Calculated properties

PBEsol run on Mo2AlC MAX phase finished: magnetic moment per atom = 0.00 μB per atom
HSE06 run on BaSiF6 (space group #166) finished: computed minimum direct band gap = 10.16 eV, computed Eg (with SOC) = 10.17 eV
r2SCAN+rVV10 run on Mg3ZnS4 (space group #215) finished: volume = 21.7 Å³/atom
HSE06 run on YTi4N6 (space group #63) finished: computed Eg = 0.00 eV
r2SCAN+rVV10 run on Ca4(CN2)N2 (space group Pnma) finished: degree of elongation of the equilibrium particle shape = 1.048, Wulff shape flatness = 1.04, fraction of the Wulff shape covered by the predominant {hkl} family = 32 %, mean surface energy of the equilibrium morphology = 0.98 J m⁻², nanoparticle formation energy (size 5 nm) = -0.933 eV atom⁻¹, ECS sphericity = 0.91
r2SCAN run on Mn28Ni (space group #217) finished: elastic shear modulus = 50 GPa, tensile modulus = 123 GPa
r2SCAN run on CrP4 (space group #15) finished: mass per unit volume = 3.75 g cm⁻³, E_coh = 3.72 eV atom⁻¹, electronic density of states at the Fermi level N(EF) = 0.18 per eV per atom
r2SCAN+U run on CdNi8Co3(PO4)8 (space group #1) finished: computed Eg = 3.59 eV
r2SCAN+rVV10 run on TlSn2Br5 (space group #140) finished: mass per unit volume = 5.71 g cm⁻³, signed distance to the hull of all other phases (positive above) = -17 meV per atom, E_coh = 2.97 eV atom⁻¹
r2SCAN+rVV10 run on Tl2Cu2SnTe4 (space group #72), (100) slab finished: specific surface energy = 0.32 J m⁻²
r2SCAN run on Lu6TaBi2 (space group #189) finished: volume = 27.4 Å³/atom
r2SCAN run on Sc3CoGe2 (space group #62) finished: mass per unit volume = 5.12 g cm⁻³, signed distance to the hull of all other phases (positive above) = 44 meV per atom, E_coh = 4.84 eV atom⁻¹, electronic density of states at the Fermi level N(EF) = 0.43 per eV per atom
r2SCAN run on Ba3TlN (space group C2/m), (010) surface finished: electron work function = 2.66 eV
r2SCAN run on Hf5Hg3 (space group #140), (301) slab finished: specific surface energy = 1.71 J m⁻²
r2SCAN run on TmTi2Pd9 (space group P4/mmm) finished: bulk modulus B0 = 178 GPa
the study of doping limits (r2SCAN+rVV10, against HSE06's band edges) run on CaLaMgTaO6 (space group #7) finished: n-type doping limit below the CBM = 1.18 eV, p-type Fermi-level pinning energy above the valence-band maximum = 2.22 eV